1. ZrN (space group Fm-3m), tensile axis ∥ [110], all other σij = 0: r2SCAN stiffness of the softest long-wavelength acoustic wave (at 15% tensile strain) 56.2 GPa, stiffness of the softest long-wavelength acoustic wave (at 20% tensile strain) 18.9 GPa